Calculated properties

With rev-vdW-DF2, we obtain for EtCp adsorbed on Rh(100) a shortest interfacial C–Rh bond, adsorbate C to surface Rh of 2.13 Å and a maximum C-C bond length within the adsorbate of 1.54 Å.